First-principles data

| compound | symmetry | system | method | result |
|---|---|---|---|---|
| CaGe₂P₂ | R3̄m | - | r²SCAN | lattice constant a 3.820 Å; lattice constant c 24.57 Å; density 3.967 g/cm³; mean distance to the nearest neighbour 2.579 Å; shortest distance from Ca to its first shell of neighbours 2.909 Å; longest distance from Ca to its first shell of neighbours 2.909 Å |
| Si5CSn4 | R3m | at 1.5 GPa | r²SCAN | lattice constant a 4.012 Å; lattice constant c 49.58 Å; density 4.521 g/cm³; mean distance to the nearest neighbour 2.393 Å; shortest distance from C to its first shell of neighbours 2.203 Å; longest distance from C to its first shell of neighbours 2.396 Å |